Relaxed structures from a DFT study of the aqueous cleavage of the Si-O bond of Si(NH2)(OH)2-OSiH3 (a cluster model of silicon oxynitride) by HF with H3O⁺; 3 further explicit waters, its parts already together

They can include metastable forms and fragments. Learned potentials proposed many of the starting structures.

The products' complex (1 F, 17 H, 1 N, 7 O and 2 Si atoms, charge +1, singlet), relaxed in B3LYP-D4 in a continuum of water:
28
pbc="F F F"
N -1.837 3.038 -0.862
Si -0.605 1.56 -0.725
O -1.596 0.869 0.378
O -0.726 1.37 -2.355
O -1.059 -1.604 1.351
Si -0.617 -2.776 0.26
F 0.504 2.608 -0.135
O 2.227 -0.011 1.385
O 0.639 0.205 -0.6
O 1.225 -0.578 -3.038
O 0.624 -1.021 3.388
H -2.748 2.742 -1.229
H -1.497 3.778 -1.485
H -1.372 -0.029 0.725
H -0.163 0.704 -2.796
H 0.857 -2.835 0.107
H -1.104 -4.106 0.707
H -1.261 -2.424 -1.025
H -2.017 3.476 0.048
H 1.71 -0.327 2.163
H -0.482 -1.452 2.143
H 1.291 0.138 0.189
H 2.614 0.836 1.654
H 1.036 -0.172 -1.434
H 1.046 -1.499 -3.285
H 2.057 -0.342 -3.479
H 0.985 -1.756 3.911
H 0.269 -0.393 4.039
